DFT results

DD-RSH-CAM run on cubic ordered In₀.₇₅Al₀.₂₅As in No. 215, chromium in an interstitial position (Crᵢ), ordered phase of the alloy (remark: a lower state may be missing; a charge may not be stable; this method missed its lab check on levels) finished: zero-phonon line for electron capture in charge state +2 = 0.92 eV, Franck-Condon shift d_FC for capture of an electron by a center of charge +2 = 0.15 eV, mean phonon energy ħω for electron capture at q = +2 = 25 meV, lower-bound Huang-Rhys factor for capture of an electron by the defect with charge +2 = 6.2, classical energy barrier to non-radiative electron capture by the defect in charge state +2 = 0.97 eV, peak emission energy E_em for electron capture at charge +2 (if radiative) = 0.77 eV
r2SCAN with HSE06 band edges run on rutile (titanium dioxide), ruthenium in an interstitial position (Ruᵢ) (remark: a lower state may be missing; a charge may not be stable) finished: zero-phonon line for electron capture in charge state +4 = 1.73 eV, Franck-Condon shift d_FC for capture of an electron by a center of charge +4 = 0.62 eV, mean phonon energy ħω for electron capture at q = +4 = 70 meV, lower-bound Huang-Rhys factor for capture of an electron by the defect with charge +4 = 8.9, classical energy barrier to non-radiative electron capture by the defect in charge state +4 = 0.50 eV, 300 K emission peak width (FWHM) for capture of a CBM electron by the +4 charge state = 0.52 eV